Computed values

When WC (P-6m2) is measured, the mean surface energy is 2.8 J/m². DFT-PBE predicts that tungsten carbide (10-10) (space group #186) (10.8 Å film) has a surface energy per unit area of 1.69 J/m².
DFT-PBEsol gives the (11-20) surface of CoPtCu (space group P3m1) (6.6 Å film) a surface energy per unit area of 2.23 J/m².
In experiments on Ta (bcc, Im-3m), the mean surface energy is 2.8 J/m². SevenNet-0 (machine-learned potential) gives tantalum metal (001) (space group #229) (10.0 Å film) a surface energy per unit area of 2.68 J/m².
MACE-MPA-0 (machine-learned potential) gives Cu3In2AlO6 (100) (space group #12) (10.1 Å film) a surface energy per unit area of 1.19 J/m².
Experiment gives Zr (α (hcp), P63/mmc) a mean surface energy of 1.9 J/m². DFT-PBE predicts that omega-zirconium (0001) (space group #191) (5.2 Å film) has a surface energy per unit area of 2.07 J/m².
SevenNet-l3i5 (machine-learned potential) predicts that InAl2N2As (11-20) (space group #156) (8.7 Å film) has a surface energy per unit area of 0.39 J/m².
DFT (LDA) predicts that LiFe6Ge4 (0001) (space group #166) (19.1 Å film) (remark: doubtful: it includes the strain energy of another functional's geometry) has a surface energy per unit area of 1.99 J/m².
In experiments on GaAs (F-43m), the surface energy is 0.73 J/m² (single crystal, (110) face, indentation bend fracture). DFT-PBEsol predicts that wurtzite gallium(III) arsenide (11-20) (space group #186) (8.0 Å film) has a surface energy per unit area of 0.59 J/m².
PBE+D3(BJ) predicts that ordered KCl0.5Br0.5 (11-20) (space group #166) (6.8 Å film) (remark: doubtful: it includes the strain energy of another functional's geometry) has a surface energy per unit area of 0.35 J/m².
DFT (r2SCAN) predicts that ordered W0.5Mo0.5 (010) (space group #65) (6.7 Å film) has a surface energy per unit area of 3.36 J/m².
PET-OMat-S (machine-learned potential) predicts that YAl2Ge2 (11-20) (space group #164) (8.5 Å film) has a surface energy per unit area of 0.85 J/m².
DFT-PBEsol predicts that Hf2Ag (100) (space group #139) (8.0 Å film) (remark: doubtful: it includes the strain energy of another functional's geometry) has a surface energy per unit area of 2.12 J/m².
In the lab, TaC (phase not stated) shows a mean surface energy of 1.29 J/m² (1373 K). DFT-PBE predicts that the (001) surface of rock-salt TaC (space group Fm-3m) (9.0 Å film) has a surface energy per unit area of 1.56 J/m².
SCAN predicts that ordered Ge0.5Si0.5O2 (110) (space group #109) (8.6 Å film) (remark: doubtful: it includes the strain energy of another functional's geometry) has a surface energy per unit area of 1.27 J/m².
DFT (LDA) predicts that iron palladium (11-20) (space group #166) (5.4 Å film) (remark: doubtful: it includes the strain energy of another functional's geometry) has a surface energy per unit area of 2.32 J/m².
DFT-PBE gives zircon-type BNbO4 (110) (4.4 Å film) a surface energy per unit area of 1.21 J/m².
DFT-PBE gives In3Al2As2Sb3 (100) (space group #44) (4.4 Å film) a surface energy per unit area of 0.37 J/m².
DFT-PBE predicts that the (11-20) surface of Li2F (space group P-3m1) (5.8 Å film) has a surface energy per unit area of 0.41 J/m².
DFT (r2SCAN) predicts that CsNC (010) (space group #38) (14.4 Å film) has a surface energy per unit area of 0.16 J/m².
DFT (LDA) gives KTiPBr (11-20) (space group #160) (3.8 Å film) (remark: doubtful: it includes the strain energy of another functional's geometry) a surface energy per unit area of 0.48 J/m².
PET-OMat-S (machine-learned potential) predicts that the (100) surface of rutile VO2 (space group P42/mnm) (9.1 Å film) has a surface energy per unit area of 1.03 J/m².
optB88-vdW predicts that Ga4AlP2As3 (11-20) (space group #160) (3.9 Å film) (remark: doubtful: it includes the strain energy of another functional's geometry) has a surface energy per unit area of 0.66 J/m².
MACE-MPA-0 (machine-learned potential) gives ZrGeTe (100) (space group #129) (5.8 Å film) a surface energy per unit area of 1.11 J/m².
DFT-PBEsol predicts that Co2Cu (001) (space group #12) (11.3 Å film) (remark: doubtful: it includes the strain energy of another functional's geometry) has a surface energy per unit area of 2.23 J/m².
DFT-PBE predicts that TiNbAlC (10-10) (space group #164) (8.0 Å film) (remark: doubtful: it includes the strain energy of another functional's geometry) has a surface energy per unit area of 2.69 J/m².
PET-OMat-S (machine-learned potential) gives ordered Ga0.75Al0.25N (010) (space group #12) (7.5 Å film) a surface energy per unit area of 2.00 J/m².
DFT-PBEsol gives PtPdSi2 (010) (space group #26) (12.2 Å film) (remark: doubtful: it includes the strain energy of another functional's geometry) a surface energy per unit area of 2.25 J/m².
DFT-PBE gives LiC (010) (space group #71) (4.8 Å film) (remark: doubtful: it includes the strain energy of another functional's geometry) a surface energy per unit area of 0.87 J/m².
AM05 predicts that ordered CdSe0.5S0.5 (100) (space group #31) (4.3 Å film) has a surface energy per unit area of 0.31 J/m².
DFT-PBEsol predicts that Ga2AlP3 (100) (space group #119) (3.9 Å film) has a surface energy per unit area of 0.74 J/m².
WC gives boron nitride (110) (space group #216) (7.7 Å film) (remark: doubtful: it includes the strain energy of another functional's geometry) a surface energy per unit area of 3.14 J/m².
DFT-PBE gives In2GaN3 (100) (space group #119) (6.9 Å film) a surface energy per unit area of 1.32 J/m².